{"compound": "a regular O atom (as a self-trapping site) near the interface of amorphous HfO2 on amorphous InGaZn4O7", "system": "3.7 Å into the amorphous HfO2 from interface 1, at a site bonded to 2 Hf", "method": "HISS", "remark": "one site in one model; shallow levels aren't counted", "stable charge with the Fermi level at the VBM of amorphous InGaZn4O7 [e]": 2, "stable charge with the Fermi level at the CBM of amorphous InGaZn4O7 [e]": 0.00}